Calculated properties

With r²SCAN, we obtain for RbPbCl3 in I4/mcm a volume of 34 Å³/atom.

Calculations on monoclinic Au2Sc3Si4 in C2/m, #12 with r²SCAN yield a volume of 17 Å³/atom.